Calculated properties

1. rhombohedral Ba-Rh-In-Sn compound BaRhInSn (space group R3m, #160): r2SCAN free-carrier plasma energy without interband screening 4.28 eV, unscreened plasma energy (minimum over polarisation directions) 3.52 eV, lowest plasmon frequency 10.74 eV, localised surface plasmon Q factor (−ε_1/ε_2) for 633 nm light 0.26, solar absorptivity of the opaque material 48 %, visible light transmittance of a 10 nm film 45 %
2. tetragonal Ir-V-In compound Ir2VIn (space group P4/mmm, #123): r²SCAN with spin–orbit coupling orbital magnetic moment of iridium with spins along the a axis 0.020 μB, orbital magnetic moment of vanadium with spins along the a axis 0.030 μB, orbital moment of Ir for c-axis magnetisation -0.001 μB, orbital moment of V for c-axis magnetisation 0.046 μB